Computed values

Q: What does r2SCAN give for an O atom (bonded to 3 In and 1 Zn; 2.37 Å from the defect) at an O vacancy holding one H (charge -1; as H on metal; the missing O was bonded to 2 In, 1 Ga and 1 Zn; nearest metals Zn at 1.8 Å, Ga at 2.0 Å, In at 2.2 Å, In at 2.6 Å and In at 3.3 Å) in amorphous indium gallium zinc oxide with an atomic ratio of In:Ga:Zn = 3:2:1 (remark: not checked against measurements; a learned potential made the glass; it may ionize in a larger cell; metals trap two of the electrons, and in HSE06 such forms are almost never as stable as charge +1; includes a lasting rearrangement of the glass; without the cell's charged background, about 0.2 eV higher per unit of positive charge; with the core hole its sign may differ)?
A: The initial-state O 1s binding-energy shift (relative to its element's mean in the defect-free film) is 0.30 eV and the initial-state O 1s binding-energy shift (relative to the same atom without the defect) is -0.11 eV.

Task: estimate the LAK on r²SCAN geometries result for In2O3 (Ia-3) with Br on 1.04% of the O sites (4.8×10²⁰ cm⁻³) (periodic array of neutral dopants, at the undoped r2SCAN lattice, no spin-orbit coupling) (remark: the same calculation in HSE06 missed its lab check).
Answer: calculated change in the band gap on doping (between the host-like band edges) 0.014 eV